Simulation summary

Task: estimate the r²SCAN result for an O atom (bonded to 3 Ga; 3.48 Å from the defect) at interstitial H (charge -1; as a hydroxyl; nearest metals In at 2.6 Å, Ga at 2.6 Å, Ga at 3.1 Å, In at 3.3 Å and Ga at 3.4 Å) in amorphous InGaZnO4 of low density (5.53 g/cm³) (remark: not checked against measurements; a learned potential made the glass; metals trap two of the electrons, and in HSE06 such forms are almost never as stable as charge +1; without the cell's charged background, about 0.2 eV higher per unit of positive charge; with the core hole its sign may differ).
Answer: initial-state O 1s binding-energy shift (relative to its element's mean in the defect-free film) 0.64 eV and initial-state O 1s binding-energy shift (relative to the same atom without the defect) -0.23 eV

Q: What does r²SCAN give for an O atom (bonded to 2 In and 1 Ga; 2.70 Å from the defect) at interstitial H (charge +1; as a hydroxyl; nearest metals In at 2.6 Å, In at 2.7 Å, In at 2.7 Å, Ga at 2.9 Å and In at 3.0 Å) in amorphous InGaZnO_x (In/Ga/Zn molar ratio 10/1/1) (remark: not checked against measurements; a learned potential made the glass; without the cell's charged background, about 0.2 eV higher per unit of positive charge; with the core hole its sign may differ)?
A: The initial-state O 1s binding-energy shift (relative to its element's mean in the defect-free film) is 0.55 eV and the initial-state O 1s binding-energy shift (relative to the same atom without the defect) is 0.05 eV.

Q: What does r²SCAN give for an O atom (bonded to 3 In; 3.82 Å from the defect) at interstitial H (charge -1; as a hydroxyl; nearest metals In at 2.6 Å, Ga at 2.6 Å, In at 2.8 Å, In at 2.8 Å and In at 3.1 Å) in amorphous indium-gallium oxide (3:1 In:Ga) (remark: not checked against measurements; a learned potential made the glass; it may ionize in a larger cell; metals trap two of the electrons, and in HSE06 such forms are almost never as stable as charge +1; includes a lasting rearrangement of the glass; without the cell's charged background, about 0.2 eV higher per unit of positive charge; with the core hole its sign may differ)?
A: The initial-state O 1s binding-energy shift (relative to its element's mean in the defect-free film) is -0.33 eV and the initial-state O 1s binding-energy shift (relative to the same atom without the defect) is 0.23 eV.

Q: What does r²SCAN give for an O atom (bonded to 2 In, 1 Ga and 1 Zn; 2.33 Å from the defect) at interstitial H (charge -1; as H on metal; nearest metals Zn at 1.5 Å, Ga at 2.1 Å, In at 2.6 Å, In at 3.2 Å and Ga at 3.5 Å) in amorphous InGaZnO_x (In/Ga/Zn molar ratio 2/1/1) (remark: not checked against measurements; a learned potential made the glass; usually not the lowest form at this charge; without the cell's charged background, about 0.2 eV higher per unit of positive charge; with the core hole its sign may differ)?
A: The initial-state O 1s binding-energy shift (relative to its element's mean in the defect-free film) is 0.21 eV and the initial-state O 1s binding-energy shift (relative to the same atom without the defect) is -0.15 eV.

Q: What does r²SCAN give for an O atom (bonded to 4 In; 3.09 Å from the defect) at an O vacancy (charge +2; the missing O was bonded to 4 In; nearest metals In at 2.2 Å, In at 2.4 Å, In at 2.4 Å, In at 2.7 Å and In at 4.0 Å) in glassy In2O3 (remark: not checked against measurements; a learned potential made the glass; without the cell's charged background, about 0.2 eV higher per unit of positive charge; with the core hole its sign may differ)?
A: The initial-state O 1s binding-energy shift (relative to its element's mean in the defect-free film) is 0.59 eV and the initial-state O 1s binding-energy shift (relative to the same atom without the defect) is 0.27 eV.

Task: estimate the r²SCAN result for an O atom (neighbours Ga at 1.87 Å (which has 4 O), Ga at 1.87 Å (4 O), Ga at 1.88 Å (4 O)) in amorphous InGaZnO_x (In/Ga/Zn molar ratio 1/3/2) (melt-quench model no. 4, without defects) (remark: not checked against measurements; a learned potential made the glass).
Answer: initial-state O 1s binding-energy shift (relative to its element's mean in the defect-free film) 0.58 eV

Q: What does r²SCAN give for an O atom (bonded to 2 Ga and 1 Zn; 2.96 Å from the defect) at an O vacancy holding two H (charge 0; as two H on metals; the missing O was bonded to 1 Ga and 3 Zn; nearest metals Zn at 1.7 Å, Zn at 1.9 Å, Zn at 1.9 Å, Ga at 2.4 Å and In at 3.5 Å) in amorphous InGaZnO_x (In/Ga/Zn molar ratio 1/2/1) (remark: not checked against measurements; a learned potential made the glass; includes a lasting rearrangement of the glass; with the core hole its sign may differ)?
A: The initial-state O 1s binding-energy shift (relative to its element's mean in the defect-free film) is 0.33 eV and the initial-state O 1s binding-energy shift (relative to the same atom without the defect) is -0.03 eV.

Task: estimate the r²SCAN result for an O atom (neighbours Ga at 1.85 Å (which has 4 O), Zn at 1.94 Å (4 O), Zn at 2.09 Å (4 O), Zn at 2.14 Å (2 O); 2.93 Å from the defect) at an O vacancy (charge 0; the missing O was bonded to 1 Ga and 2 Zn; nearest metals Zn at 1.3 Å, Ga at 1.8 Å, Zn at 2.8 Å, Ga at 3.0 Å and Zn at 3.1 Å) in amorphous gallium-zinc oxide (2:1 Ga:Zn) (remark: not checked against measurements; a learned potential made the glass; includes a lasting rearrangement of the glass; with the core hole its sign may differ).
Answer: initial-state O 1s binding-energy shift (relative to its element's mean in the defect-free film) 0.36 eV and initial-state O 1s binding-energy shift (relative to the same atom without the defect) 0.64 eV

Task: estimate the r²SCAN result for an O atom (bonded to 2 In and 1 Ga; to 2 In, 1 Ga and 1 Zn without the defect; 2.47 Å from the defect) at an O vacancy holding two H (charge +2; as one H on metal and a hydroxyl; the missing O was bonded to 3 In and 1 Ga; nearest metals In at 2.2 Å, In at 2.2 Å, In at 2.3 Å, Ga at 2.4 Å and In at 3.1 Å) in amorphous In-Ga-Zn oxide (In:Ga:Zn = 4:1:1) (remark: not checked against measurements; a learned potential made the glass; without the cell's charged background, about 0.2 eV higher per unit of positive charge; with the core hole its sign may differ).
Answer: initial-state O 1s binding-energy shift (relative to its element's mean in the defect-free film) 0.05 eV and initial-state O 1s binding-energy shift (relative to the same atom without the defect) 0.23 eV

Task: estimate the r²SCAN result for an O atom (bonded to 1 In, 1 Ga and 2 Zn; 2.52 Å from the defect) at an O vacancy holding two H (charge +2; as one H on metal and a hydroxyl; the missing O was bonded to 1 Ga and 3 Zn; nearest metals Ga at 1.7 Å, Zn at 2.0 Å, Zn at 2.1 Å, Zn at 2.4 Å and Ga at 3.3 Å) in amorphous InGaZnO_x (In/Ga/Zn molar ratio 1/3/6) (remark: not checked against measurements; a learned potential made the glass; includes a lasting rearrangement of the glass; without the cell's charged background, about 0.2 eV higher per unit of positive charge; with the core hole its sign may differ).
Answer: initial-state O 1s binding-energy shift (relative to its element's mean in the defect-free film) 0.58 eV and initial-state O 1s binding-energy shift (relative to the same atom without the defect) 0.09 eV